DFT results

PBEsol run on W in Im-3m, Pt solute substituting for W at the edge dislocation with Burgers vector 1/2⟨111⟩, slip vector 1/2⟨111⟩ on (110), line sense along ⟨112⟩, one defect per 7.7 Å of dislocation length (remark: the same calculation in r2SCAN missed its lab check) finished: binding energy to the dislocation (positive = attractive) = 1.46 eV
HSE06 on r2SCAN geometries run on Si in Fd-3m, N substituting for Si at the 90° Shockley partial, Burgers vector 1/6⟨112⟩, line along ⟨110⟩, glide plane (111), core structure: glide set, with the double-period reconstruction, one defect per 15.4 Å of line (remark: the same calculation in r2SCAN missed its lab check) finished: defect–dislocation binding energy for q = 0, positive for attraction = 1.27 eV, defect–dislocation binding energy for q = +1, positive for attraction = 1.26 eV, defect–dislocation binding energy for q = -1, positive for attraction = 1.51 eV
r²SCAN run on SiC in P63mc, N on C's site at the C core of the basal 90° Shockley partial, 4H polytype, Burgers vector 1/3⟨1-100⟩, line along ⟨11-20⟩, glide plane (0001), core structure: glide set, with the double-period reconstruction, one defect per 12.3 Å of line (remark: this method missed its lab check in Si) finished: Eb to the dislocation (Eb > 0 attractive), EF − E_VBM = 0.48 eV = 0.52 eV, Eb to the dislocation (Eb > 0 attractive), EF − E_VBM = 2.4 eV = 2.60 eV
r2SCAN on PBEsol geometries run on Ir in Fm-3m, substitutional Y on the Ir site at the 1/2⟨110⟩ 60° dislocation, slip vector 1/2⟨110⟩ on (111), line sense along ⟨110⟩, one defect per 8.1 Å of dislocation length (remark: this method missed its lab check in other metals) finished: binding energy to the dislocation (positive = attractive) = 1.99 eV
PBEsol run on Mo in Im-3m, fluorine interstitial at a screw dislocation with Burgers vector b = 1/2⟨111⟩, 1/2⟨111⟩ dislocation, line along ⟨111⟩, one defect every 8.1 Å along the dislocation (remark: the same calculation in r2SCAN missed its lab check in other metals) finished: binding energy to the dislocation (positive = attractive) = 1.51 eV
r²SCAN run on GaAs in F-43m, C_As at the As core of the 90° Shockley partial dislocation, Burgers vector 1/6⟨112⟩, line along ⟨110⟩, glide plane (111), core structure: glide set, with the double-period reconstruction, one defect per 16.0 Å of line (remark: this method missed its lab check in Si; includes the potential of a charged line, which depends on the cell) finished: Eb to the dislocation (Eb > 0 attractive), EF − E_VBM = 0.2 eV = 0.84 eV, Eb to the dislocation (Eb > 0 attractive), EF − E_VBM = 0.82 eV = 0.84 eV
HSE06 on r2SCAN geometries run on GaN in P6_3mc, N-site P at an a+c mixed threading dislocation (TMD), 1/3⟨11-23⟩(1-100) slip system, dislocation line along [0001], lowest-energy core configuration found, 1 defect per 10.4 Å of dislocation length (remark: the same calculation in r2SCAN missed its lab check in Si; the core shifts or is rebuilt, so it depends on the defects' spacing; may not be converged with the cell's size; the clean core glided as it trapped holes) finished: Eb to the dislocation (Eb > 0 attractive), EF − E_VBM = 1 eV = 3.98 eV, Eb to the dislocation (Eb > 0 attractive), EF − E_VBM = 2.79 eV = 3.17 eV
PBEsol run on Al in Fm-3m, substitutional Ag on the Al site at the 1/2⟨110⟩ 60° dislocation, slip vector 1/2⟨110⟩ on (111), line sense along ⟨110⟩, one defect per 8.5 Å of dislocation length (remark: the same calculation in r2SCAN missed its lab check) finished: binding energy to the dislocation (positive = attractive) = 0.05 eV
r²SCAN run on Ge in Fd-3m, Hf substituting for Ge at the 30° Shockley partial, Burgers vector 1/6⟨112⟩, line along ⟨110⟩, glide plane (111), core structure: glide set, with its core atoms paired along the line, one defect per 16.1 Å of line (remark: this method missed its lab check in Si) finished: defect–dislocation binding energy for q = 0, positive for attraction = 1.05 eV
RPBE run on Co in P63/mmc, In on Co's site at the basal ⟨a⟩ edge dislocation, Burgers vector 1/3⟨11-20⟩, line along ⟨1-100⟩, glide plane (0001), one defect per 8.7 Å of line (remark: the same calculation in r2SCAN missed its lab check in other metals) finished: binding energy to the dislocation (positive = attractive) = 0.70 eV